First-principles data

compound	symmetry	functional	mh* (harmonic average over directions) [m0]	maximum zone-centre vibrational frequency of the computational cell [cm^-1]
Cs2PbBr2ClI	I4mm	r2SCAN meta-GGA	0.347	173.7